DFT results

Formula	Case	Functional	Remark	Result
an isolated pair of neutral Sn and Cs atoms	lowest electronic state found, spin-unrestricted	scalar-relativistic r2SCAN	-	net number of unpaired spins (2.6 Å apart) 3; net number of unpaired spins (2.8 Å apart) 3; net number of unpaired spins (3 Å apart) 3
pair of neutral Si and Pd atoms in vacuum	lowest electronic state found, unrestricted calculation	scalar-relativistic CCSD(T)	unlike r2SCAN's	net number of unpaired spins (0.5 Å apart) 0.00; net number of unpaired spins (0.7 Å apart) 0.00; net number of unpaired spins (1.3 Å apart) 0.00
an isolated pair of neutral Be and Cr atoms	lowest electronic state found, spin-unrestricted	scalar-relativistic MP2	unlike r2SCAN's	net number of unpaired spins (0.125 Å apart) 2; net number of unpaired spins (0.15 Å apart) 2; net number of unpaired spins (0.2 Å apart) 2; net number of unpaired spins (0.25 Å apart) 2; net number of unpaired spins (0.3 Å apart) 2; net number of unpaired spins (0.4 Å apart) 2
an isolated pair of neutral Sc and Se atoms	lowest electronic state found, spin-unrestricted	scalar-relativistic r2SCAN	-	net number of unpaired spins (0.6 Å apart) 1; net number of unpaired spins (0.7 Å apart) 1; net number of unpaired spins (0.8 Å apart) 1; net number of unpaired spins (0.9 Å apart) 1; net number of unpaired spins (1 Å apart) 3; net number of unpaired spins (1.1 Å apart) 3
an isolated pair of neutral C and Lu atoms	lowest electronic state found, spin-unrestricted	scalar-relativistic r2SCAN	-	net number of unpaired spins (0.2 Å apart) 3; net number of unpaired spins (0.3 Å apart) 1; net number of unpaired spins (0.35 Å apart) 1; net number of unpaired spins (0.4 Å apart) 1; net number of unpaired spins (0.45 Å apart) 1; net number of unpaired spins (0.5 Å apart) 1
pair of neutral Cl and Sn atoms in vacuum	lowest electronic state found, unrestricted calculation	scalar-relativistic r2SCAN	-	net number of unpaired spins (1.2 Å apart) 1; net number of unpaired spins (1.3 Å apart) 1; net number of unpaired spins (1.4 Å apart) 1; net number of unpaired spins (1.5 Å apart) 1; net number of unpaired spins (1.6 Å apart) 1; net number of unpaired spins (1.8 Å apart) 1
pair of neutral Ne and Bi atoms in vacuum	lowest electronic state found, unrestricted calculation	scalar-relativistic Hartree-Fock	unlike r2SCAN's	net number of unpaired spins (0.25 Å apart) 3
pair of neutral Sc and Hf atoms in vacuum	lowest electronic state found, unrestricted calculation	scalar-relativistic r2SCAN	-	net number of unpaired spins (2.2 Å apart) 1